According to DFT (r2SCAN), tetragonal ZrIrGa5 intermetallic (P4/mmm, no. 123) has an energy of formation of -0.53 eV per atom.
At the DFT (r2SCAN) level, tetragonal lithium lanthanum ruthenium oxide LiLaRu2O6 (P4/mmm, no. 123) shows a density of states within about 0.2 eV of the Fermi level of 0.628 states/eV per atom.